First-principles data

Formula & System & Method & Remark & Result \\
\hline
bilayer of WSSe (Se-W-S from the bottom) on MoSSe (S-Mo-Se from the bottom) in AbA CaC stacking & atomic planes listed from the bottom, A/B/C for anions, layers strained to share one in-plane unit cell & optB86b-vdW & not checked against measurements & calculated bandgap energy 1.4 eV \\
polar o-ZrO₂ with 3.12% of the cations replaced by Ca and 1.56% of the O sites left vacant as compensation & (111) thin film under +2% biaxial strain, one quasirandom Zr₃₁CaO₆₃ supercell & HSE06 on r²SCAN+rVV10 geometries & not checked against measurements & calculated bandgap energy (counting any defect levels) 5.0 eV \\